Simulation summary

We ran DFT-r2SCAN on La4Ni3Pt [Pmm2] and found that its Bader partial charge averaged over La sites is 1.24 e, its Bader partial charge averaged over Ni sites is -1.10 e and its Bader partial charge averaged over Pt sites is -1.64 e.
We ran DFT-r2SCAN on Sc<sub>3</sub>As<sub>2</sub>P [P-3m1] and found that its Bader partial charge averaged over Sc sites is 1.69 e, its Bader partial charge averaged over As sites is -1.66 e and its Bader partial charge averaged over P sites is -1.75 e.
When DyNi(SO4)(OH)3 [Pnma] is calculated with r²SCAN+U, the Bader partial charge averaged over Dy sites is 2.31 e, the Bader partial charge averaged over Ni sites is 1.38 e, the Bader partial charge averaged over H sites is 0.61 e, the Bader partial charge averaged over S sites is 4.09 e and the Bader partial charge averaged over O sites is -1.37 e.
We ran r²SCAN+U on PaPu<sub>4</sub>O<sub>10</sub> [I4/m] and found that its Bader partial charge averaged over Pa sites is 2.97 e, its Bader partial charge averaged over Pu sites is 2.44 e and its Bader partial charge averaged over O sites is -1.27 e.
When C<sub>4</sub>H<sub>14</sub>F<sub>2</sub>N<sub>2</sub>O<sub>10</sub>P<sub>2</sub>U<sub>2</sub> [P-1] is calculated with r²SCAN+rVV10, the Bader partial charge averaged over N sites is -1.12 e, the Bader partial charge averaged over H sites is 0.13 e, the Bader partial charge averaged over U sites is 3.14 e, the Bader partial charge averaged over C sites is 0.27 e, the Bader partial charge averaged over P sites is 3.67 e and the Bader partial charge averaged over O sites is -1.27 e.
When TiRuRh<sub>2</sub> [P4/mmm] is calculated with DFT-r2SCAN, the Bader partial charge averaged over Ti sites is 1.53 e, the Bader partial charge averaged over Ru sites is -0.34 e and the Bader partial charge averaged over Rh sites is -0.59 e.
When SrAuZn<sub>11</sub> [C2/m] is calculated with DFT-r2SCAN, the Bader partial charge averaged over Sr sites is 1.32 e, the Bader partial charge averaged over Au sites is -1.02 e and the Bader partial charge averaged over Zn sites is -0.03 e.
We ran r²SCAN+rVV10 on C<sub>10</sub>H<sub>24</sub>Br<sub>2</sub>GeP<sub>2</sub> [C2/c] and found that its Bader partial charge averaged over Ge sites is 0.67 e, its Bader partial charge averaged over C sites is -0.38 e, its Bader partial charge averaged over P sites is 1.70 e, its Bader partial charge averaged over H sites is 0.04 e and its Bader partial charge averaged over Br sites is -0.65 e.
We ran r²SCAN+rVV10 on Rb<sub>4</sub>As<sub>3</sub> [Cmcm] and found that its Bader partial charge averaged over Rb sites is 0.72 e and its Bader partial charge averaged over As sites is -0.96 e.
We ran DFT-r2SCAN on Ca<sub>3</sub>Au<sub>4</sub>Ge<sub>2</sub> [C2/m] and found that its Bader partial charge averaged over Ca sites is 1.44 e, its Bader partial charge averaged over Au sites is -1.00 e and its Bader partial charge averaged over Ge sites is -0.16 e.
When MgAl<sub>2</sub>Se<sub>4</sub> [R-3m] is calculated with r²SCAN+rVV10, the Bader partial charge averaged over Mg sites is 1.68 e, the Bader partial charge averaged over Al sites is 2.21 e and the Bader partial charge averaged over Se sites is -1.52 e.
When Na3Ca3GaP4 [P63mc] is calculated with DFT-r2SCAN, the Bader partial charge averaged over Na sites is 0.81 e, the Bader partial charge averaged over Ca sites is 1.43 e, the Bader partial charge averaged over Ga sites is 0.69 e and the Bader partial charge averaged over P sites is -1.85 e.
We ran DFT-r2SCAN on KTe<sub>2</sub>O<sub>6</sub> [C2/m] and found that its Bader partial charge averaged over K sites is 0.91 e, its Bader partial charge averaged over Te sites is 3.22 e and its Bader partial charge averaged over O sites is -1.23 e.
When YMg3Pd [P21/m] is calculated with DFT-r2SCAN, the Bader partial charge averaged over Y sites is 1.50 e, the Bader partial charge averaged over Mg sites is 0.71 e and the Bader partial charge averaged over Pd sites is -3.65 e.
We ran DFT-r2SCAN on LaZn<sub>2</sub>Ga<sub>5</sub> [Immm] and found that its Bader partial charge averaged over La sites is 1.47 e, its Bader partial charge averaged over Zn sites is -0.12 e and its Bader partial charge averaged over Ga sites is -0.25 e.
When Ti3NiPd2 [Cmmm] is calculated with DFT-r2SCAN, the Bader partial charge averaged over Ti sites is 1.24 e, the Bader partial charge averaged over Ni sites is -1.16 e and the Bader partial charge averaged over Pd sites is -1.28 e.
We ran r²SCAN+U on Sr<sub>3</sub>LaMn<sub>2</sub>W<sub>2</sub>O<sub>12</sub> [P1] and found that its Bader partial charge averaged over Sr sites is 1.63 e, its Bader partial charge averaged over La sites is 2.16 e, its Bader partial charge averaged over Mn sites is 1.55 e, its Bader partial charge averaged over W sites is 2.99 e and its Bader partial charge averaged over O sites is -1.34 e.
We ran DFT-r2SCAN on Gd<sub>6</sub>MnSi<sub>2</sub>S<sub>14</sub> [P3] and found that its Bader partial charge averaged over Gd sites is 1.96 e, its Bader partial charge averaged over Mn sites is 1.22 e, its Bader partial charge averaged over Si sites is 2.72 e and its Bader partial charge averaged over S sites is -1.32 e.
We ran DFT-r2SCAN on Sr<sub>2</sub>Pd<sub>4</sub>InSn<sub>3</sub> [P-4m2] and found that its Bader partial charge averaged over Sr sites is 1.43 e, its Bader partial charge averaged over Pd sites is -0.90 e, its Bader partial charge averaged over In sites is 0.29 e and its Bader partial charge averaged over Sn sites is 0.14 e.
We ran DFT-r2SCAN on BaLaPd<sub>2</sub> [P2<sub>1</sub>/m] and found that its Bader partial charge averaged over Ba sites is 1.12 e, its Bader partial charge averaged over La sites is 1.41 e and its Bader partial charge averaged over Pd sites is -1.26 e.
We ran r²SCAN+rVV10 on SiH<sub>4</sub>Se [Amm2] and found that its Bader partial charge averaged over Si sites is 2.55 e, its Bader partial charge averaged over H sites is -0.34 e and its Bader partial charge averaged over Se sites is -1.21 e.
When YRh4ZnIn2 [P4/mmm] is calculated with DFT-r2SCAN, the Bader partial charge averaged over Y sites is 1.64 e, the Bader partial charge averaged over Rh sites is -0.77 e, the Bader partial charge averaged over Zn sites is 0.43 e and the Bader partial charge averaged over In sites is 0.51 e.
We ran DFT-r2SCAN on Sr2Pd4AsP3 [P-4m2] and found that its Bader partial charge averaged over Sr sites is 1.42 e, its Bader partial charge averaged over Pd sites is -0.30 e, its Bader partial charge averaged over As sites is -0.18 e and its Bader partial charge averaged over P sites is -0.49 e.
We ran r²SCAN+rVV10 on Ba<sub>2</sub>FeSbS<sub>5</sub> [Pnma] and found that its Bader partial charge averaged over Ba sites is 1.51 e, its Bader partial charge averaged over Fe sites is 1.13 e, its Bader partial charge averaged over Sb sites is 1.29 e and its Bader partial charge averaged over S sites is -1.09 e.
When Na2TiPoO6 [R3] is calculated with DFT-r2SCAN, the Bader partial charge averaged over Na sites is 0.89 e, the Bader partial charge averaged over Ti sites is 2.33 e, the Bader partial charge averaged over Po sites is 2.96 e and the Bader partial charge averaged over O sites is -1.18 e.
We ran DFT-r2SCAN on SrCo<sub>2</sub>Al<sub>9</sub> [I4<sub>1</sub>/amd] and found that its Bader partial charge averaged over Sr sites is 1.27 e, its Bader partial charge averaged over Co sites is -3.45 e and its Bader partial charge averaged over Al sites is 0.62 e.
We ran DFT-r2SCAN on Sr<sub>2</sub>CeTcO<sub>6</sub> [P2<sub>1</sub>/c] and found that its Bader partial charge averaged over Sr sites is 1.62 e, its Bader partial charge averaged over Ce sites is 2.28 e, its Bader partial charge averaged over Tc sites is 2.13 e and its Bader partial charge averaged over O sites is -1.27 e.
We ran r²SCAN+rVV10 on Cs<sub>3</sub>Bi<sub>2</sub>PuTe<sub>6</sub> [C2/m] and found that its Bader partial charge averaged over Cs sites is 0.75 e, its Bader partial charge averaged over Bi sites is 0.90 e, its Bader partial charge averaged over Pu sites is 1.63 e and its Bader partial charge averaged over Te sites is -0.95 e.
We ran DFT-r2SCAN on La<sub>2</sub>O<sub>2</sub>(CO<sub>3</sub>) [C2/c] and found that its Bader partial charge averaged over La sites is 2.18 e, its Bader partial charge averaged over C sites is 2.38 e and its Bader partial charge averaged over O sites is -1.35 e.
When Sr2Ir3 [Cmce] is calculated with DFT-r2SCAN, the Bader partial charge averaged over Sr sites is 1.35 e and the Bader partial charge averaged over Ir sites is -0.90 e.
We ran r²SCAN+rVV10 on Cs<sub>2</sub>HoYSe<sub>4</sub> [P2/m] and found that its Bader partial charge averaged over Cs sites is 0.77 e, its Bader partial charge averaged over Ho sites is 1.91 e, its Bader partial charge averaged over Y sites is 1.98 e and its Bader partial charge averaged over Se sites is -1.36 e.
We ran DFT-r2SCAN on Ni6AlSi [P4/mmm] and found that its Bader partial charge averaged over Ni sites is -0.42 e, its Bader partial charge averaged over Al sites is 2.05 e and its Bader partial charge averaged over Si sites is 0.46 e.